DFT results

crystal	system	theory	remark	standard Gibbs energy change at 25 °C [kJ mol⁻¹]
the aqueous conversion of [Ag(C2H3N3)(H2O)2]⁺ (T-shaped, singlet, ligand bound by 1 ring N, protonated at ring N) to [Ag(C2H3N3)(H2O)]⁺ (linear, singlet, ligand bound by 1 ring N, protonated at ring N)	balanced by liquid water; ligand, in any protonation state: 1,2,4-triazole	ωB97M-V/SMD//B3LYP-D4 with 12 explicit outer waters and a learned potential's vibrations	not checked against measurements; unsure by about 10 kJ/mol	8.0
the aqueous conversion of [Mg(H2PO4)(H2O)5]⁺ (octahedral, singlet, ligand bound by 1 phosphoryl O, protonated at phosphoryl O ×2) to [Mg(H2PO4)(H2O)4]⁺ (trigonal bipyramidal, singlet, ligand bound by 1 phosphoryl O, protonated at phosphoryl O ×2)	balanced by liquid water; ligand, in any protonation state: phosphate	r²SCAN-D4/SMD//B3LYP-D4 with no outer waters	not checked against measurements	14.8
aqueous conversion of [TiO(NH3)(H2O)4]²⁺ (octahedral, singlet) to [Ti(NH3)(OH)2(H2O)3]²⁺ (octahedral, singlet)	balanced by liquid water	ωB97M-V/SMD//B3LYP-D4 with no outer waters	not checked against measurements	11.0
the aqueous conversion of [Pb(HO2)(H2O)5]⁺ (pentagonal pyramidal, singlet, ligand bound by 1 O, protonated at O) to [Pb(HO2)(H2O)4]⁺ (square pyramidal, singlet, ligand bound by 1 O, protonated at O)	balanced by liquid water; ligand, in any protonation state: peroxide	ωB97M-V/SMD//B3LYP-D4 with 12 explicit outer waters and a learned potential's vibrations	not checked against measurements; unsure by about 10 kJ/mol	1.0